Calculations on the aqueous oxidation of the Si-Si bond of SiH2(OH)-SiH2BH3⁻ (a cluster model of boron-doped silicon) by peracetic acid (3 further explicit waters, etchant at 1 mol/L, multistep oxidation) with ωB97M-V/SMD//B3LYP-D4 (remark: this method missed its lab check) yield a gas-phase electronic part of the Gibbs energy barrier at 25 °C of -10.7 kJ/mol, a continuum solvation part of the Gibbs energy barrier at 25 °C of 39.4 kJ/mol, a zero-point part of the Gibbs energy barrier at 25 °C of 8.2 kJ/mol, a thermal enthalpy part of the Gibbs energy barrier at 25 °C of -5.2 kJ/mol and an entropic (-TΔS) part of the Gibbs energy barrier at 25 °C of 64.8 kJ/mol.

Calculations on F⁻ attack on a Si(GeH3)2(OH)-GeH3 cluster representing SiGe with Si–Ge bond rupture in aqueous medium (associative pathway, 3 additional explicit waters, etchant concentration 1 mol/L) with ωB97M-V/SMD//B3LYP-D4 (remark: this method missed its lab check; ωB97M-V's barriers for Ge and SiGe are far above those from measured etch rates) yield a gas-phase electronic part of the Gibbs energy barrier at 25 °C of -119.9 kJ/mol, a continuum solvation part of the Gibbs energy barrier at 25 °C of 90.3 kJ/mol, a zero-point part of the Gibbs energy barrier at 25 °C of 11.2 kJ/mol, a thermal enthalpy part of the Gibbs energy barrier at 25 °C of -3.6 kJ/mol and an entropic (-TΔS) part of the Gibbs energy barrier at 25 °C of 66.0 kJ/mol.

With ωB97M-V/SMD//B3LYP-D4, we obtain for the silicon nitride wet-etch step in which H2O cleaves the Si-N bond of the model cluster Si(OH)3-NHSiH3 in aqueous solution (3 additional explicit water molecules, pure water, associative mechanism) (remark: this method missed its lab check; ωB97M-V's Si-N barriers are far below those from measured etch rates) a gas-phase electronic part of the Gibbs energy barrier at 25 °C of 27.4 kJ/mol, a continuum solvation part of the Gibbs energy barrier at 25 °C of 8.3 kJ/mol, a zero-point part of the Gibbs energy barrier at 25 °C of 4.8 kJ/mol, a thermal enthalpy part of the Gibbs energy barrier at 25 °C of -4.6 kJ/mol and an entropic (-TΔS) part of the Gibbs energy barrier at 25 °C of 53.0 kJ/mol.

Calculations on the aqueous cleavage of the Sc-O bond of Sc(OH)2(H2O)-OSc(OH)2(H2O) (a cluster model of Sc2O3) by HF with H3O⁺ (3 further explicit waters, etchant at 1 mol/L, its parts already together, a path on which the metal first binds the new group) with ωB97M-V/SMD//B3LYP-D4 (remark: this method missed its lab check; the metal has fewer neighbors than in many solids, so may react far more easily than its film; the metal may hold too few waters; ωB97M-V's barriers on metals are below measured ones; forms with a further bridge, which can be much lower, were left out) yield a gas-phase electronic part of the Gibbs energy barrier at 25 °C of 38.0 kJ/mol, a continuum solvation part of the Gibbs energy barrier at 25 °C of 16.5 kJ/mol, a zero-point part of the Gibbs energy barrier at 25 °C of 0.6 kJ/mol, a thermal enthalpy part of the Gibbs energy barrier at 25 °C of -4.1 kJ/mol and an entropic (-TΔS) part of the Gibbs energy barrier at 25 °C of 7.5 kJ/mol.